At the r2SCAN level, tetragonal YNi$_2$Ga$_2$ in I4/mmm shows a real part of the dielectric function at 633 nm of -10 and an imaginary part of the relative permittivity at 633 nm of 14. At the r2SCAN+rVV10 level, monoclinic Sr$_2$In$_3$Bi$_2$ in C2/m shows a real part of the dielectric function at 633 nm of -3.0 and an imaginary part of the relative permittivity at 633 nm of 20. At the r2SCAN level, orthorhombic BaInSn$_4$ in Immm shows a real part of the dielectric function at 633 nm of -12 and an imaginary part of the relative permittivity at 633 nm of 25. At the r2SCAN level, tetragonal TiNi$_5$Ga$_2$ in I4/mmm shows a real part of the dielectric function at 633 nm of -2.8 and an imaginary part of the relative permittivity at 633 nm of 32. At the r2SCAN level, LaRhPdP2 in P4/nmm shows a real part of the dielectric function at 633 nm of -0.72 and an imaginary part of the relative permittivity at 633 nm of 12. According to r2SCAN, orthorhombic ScZr$_2$NiIr$_2$Al$_3$ in Amm2 has a real part of the dielectric function at 633 nm of 4.2 and an imaginary part of the relative permittivity at 633 nm of 22. According to r2SCAN, cubic LuRhPo in F$\bar{4}$3m has a real part of the dielectric function at 633 nm of 13 and an imaginary part of the relative permittivity at 633 nm of 11. According to r2SCAN+rVV10, tetragonal La$_4$ZrAs$_5$ in I4 has a real part of the dielectric function at 633 nm of 9.6 and an imaginary part of the relative permittivity at 633 nm of 11. At the r2SCAN level, orthorhombic SrPdZn$_2$In in Imm2 shows a real part of the dielectric function at 633 nm of -18 and an imaginary part of the relative permittivity at 633 nm of 12. At the r2SCAN level, tetragonal CaIr$_2$Zn$_4$ in I4/mmm shows a real part of the dielectric function at 633 nm of -4.4 and an imaginary part of the relative permittivity at 633 nm of 7.8. At the r2SCAN level, Ti3Ni2Pd2P4 in Pm shows a real part of the dielectric function at 633 nm of 3.6 and an imaginary part of the relative permittivity at 633 nm of 22. According to r2SCAN, rhombohedral Y$_2$Cu$_2$Zn$_{15}$ in R$\bar{3}$m has a real part of the dielectric function at 633 nm of -3.2 and an imaginary part of the relative permittivity at 633 nm of 17. At the r2SCAN level, TiRh4Zn3 in P4/mmm shows a real part of the dielectric function at 633 nm of 7.2 and an imaginary part of the relative permittivity at 633 nm of 25. At the r2SCAN level, trigonal Mg$_3$Au in P$\bar{3}$c1 shows a real part of the dielectric function at 633 nm of -15 and an imaginary part of the relative permittivity at 633 nm of 23. At the r2SCAN level, BrCeCu$_6$O$_8$ in Fm$\bar{3}$m, no. 225 shows a real part of the dielectric function at 633 nm of 6.5 and an imaginary part of the relative permittivity at 633 nm of 5.4. At the r2SCAN level, tetragonal LaNiCuIn$_2$ in P4/nmm shows a real part of the dielectric function at 633 nm of -3.2 and an imaginary part of the relative permittivity at 633 nm of 14. According to r2SCAN, orthorhombic Ta$_6$WRu$_5$ in Immm has a real part of the dielectric function at 633 nm of 11 and an imaginary part of the relative permittivity at 633 nm of 25. According to r2SCAN, tetragonal TiTa$_2$Nb$_5$ in I4/mmm has a real part of the dielectric function at 633 nm of -3.7 and an imaginary part of the relative permittivity at 633 nm of 13. At the r2SCAN level, hexagonal Zr$_2$PdAl$_3$ in P6$_3$/mmc shows a real part of the dielectric function at 633 nm of 1.3 and an imaginary part of the relative permittivity at 633 nm of 20. At the r2SCAN level, HfZr3C2S2 in P3m1 shows a real part of the dielectric function at 633 nm of -0.52 and an imaginary part of the relative permittivity at 633 nm of 11. At the r2SCAN+rVV10 level, tetragonal Ba$_4$ZnGa in P4/mmm shows a real part of the dielectric function at 633 nm of -4.5 and an imaginary part of the relative permittivity at 633 nm of 12. At the r2SCAN+rVV10 level, orthorhombic AuScSnTe$_3$ in Cmcm shows a real part of the dielectric function at 633 nm of 20 and an imaginary part of the relative permittivity at 633 nm of 23. At the r2SCAN level, NiIr2Zn3 in Cmmm shows a real part of the dielectric function at 633 nm of -1.9 and an imaginary part of the relative permittivity at 633 nm of 18. According to r2SCAN, orthorhombic Sc$_2$GaSb in Cmcm has a real part of the dielectric function at 633 nm of 6.1 and an imaginary part of the relative permittivity at 633 nm of 19. According to r2SCAN, Rh2In2Sn in P4/mbm has a real part of the dielectric function at 633 nm of -1.9 and an imaginary part of the relative permittivity at 633 nm of 19. At the r2SCAN level, cubic FeCoNiGa in F$\bar{4}$3m shows a real part of the dielectric function at 633 nm of -1.2 and an imaginary part of the relative permittivity at 633 nm of 17. According to r2SCAN, monoclinic Ca$_8$NiAu$_2$ in C2/m has a real part of the dielectric function at 633 nm of -8.7 and an imaginary part of the relative permittivity at 633 nm of 9.1. At the r2SCAN level, cubic Zr$_6$In$_2$H in Fm$\bar{3}$m shows a real part of the dielectric function at 633 nm of 0.38 and an imaginary part of the relative permittivity at 633 nm of 20. At the r2SCAN level, tetragonal Sc$_5$Pt$_4$Al in P4/mmm shows a real part of the dielectric function at 633 nm of -5.8 and an imaginary part of the relative permittivity at 633 nm of 10. According to r2SCAN, cubic HfZrRhCu in F$\bar{4}$3m has a real part of the dielectric function at 633 nm of -4.0 and an imaginary part of the relative permittivity at 633 nm of 11. At the r2SCAN level, tetragonal LaAu$_2$Ga$_2$ in I4/mmm shows a real part of the dielectric function at 633 nm of -9.1 and an imaginary part of the relative permittivity at 633 nm of 16. According to r2SCAN+rVV10, La7GaBi2N2 in I4/mmm has a real part of the dielectric function at 633 nm of 0.81 and an imaginary part of the relative permittivity at 633 nm of 10.